Calculated properties

When Cu2CdZn3Ga2S8 (P1) is calculated with r2SCAN, the G is 33 GPa and the elastic modulus is 87 GPa.